Calculated properties

Within PBEsol, a (001) thin film of Sr3Rh4Zn2 (about 8 Å thick (on the ordered crystal's own axes), with Pd for the outermost Rh) is found to have a work function of 2.94 eV.
A 2D form of monoclinic ordered AgBr0.5Cl1.5 (Pm) (2 layers) was studied in r²SCAN+D4 (remark: doubtful), where its work function equals 7.01 eV.
tetragonal NiGe(001) (P4/nmm) (14.4 Å film) was studied in r²SCAN+rVV10, where its work function equals 4.79 eV.
Within AM05, tetragonal LaPtAuSi2(100) (P4/nmm) (10.8 Å film) is found to have a work function of 3.87 eV.
Within HISS, orthorhombic Mg3Y2Co2(100) (Cmmm) (3.7 Å film) (remark: doubtful) is found to have a work function of 3.21 eV.
monoclinic Zr3Ti2TaN6(010) (C2/m) (9.4 Å film) was studied in r²SCAN+SOC, where its work function equals 2.67 eV.
Within r2SCAN, monoclinic Zr2Ti2C3(010) (C2/m) (8.1 Å film) is found to have a work function of 3.08 eV.
Within r2SCAN, monoclinic AgCuAl(010) (P21/m) (11.0 Å film) (remark: doubtful) is found to have a work function of 4.73 eV.
tetragonal VPd2NiGe2(001) (P-4m2) (19.9 Å film) was studied in HSE06 (remark: doubtful), where its work function equals 4.68 eV.
rhombohedral Sc2InS(11-20) (R3m) (8.8 Å film) was studied in r2SCAN, where its work function equals 2.91 eV.
hexagonal VMo2CrN4(11-20) (P-6m2) (4.1 Å film) was studied in HSE06, where its work function equals 4.07 eV.
The (100) surface of Pt6Ag5 (C2/m) (22.1 Å film) was studied in vdW-DF-C09, where its work function equals 5.29 eV.